DFT results

At the DFT (r2SCAN) level, TiNb5Al2C4 (space group P-3m1) shows a DOS near E_F (about ±0.4 eV) of 0.279 states/eV per atom.
At the optPBE-vdW level, the neutral P_Bi defect in La2Sc2Bi2P (space group I4/mmm, #139) (35 atoms/cell) shows a DOS near E_F (about ±0.4 eV) of 0.946 states/eV per atom.
At the hybrid DFT (HSE06) level, the Pt_Co defect (site 5 of 7) in Co7NiCu4 (space group P3m1, #156) (with 14.3% platinum) (remark: doubtful: the cell isn't fully relaxed) shows a DOS near E_F (about ±0.4 eV) of 0.357 states/eV per atom, a spin polarisation in the vicinity of the Fermi level of -33.79 %, a net spin magnetic moment per cell of 12.88 Bohr magnetons and a maximum local spin moment of 2.167 Bohr magnetons.
At the hybrid DFT (HSE06) level, the neutral Ta_Zr defect (6-fold site) in Zr5TaSb2 (space group C2/c, #15) (32 atoms/cell) shows a DOS near E_F (about ±0.4 eV) of 0.622 states/eV per atom.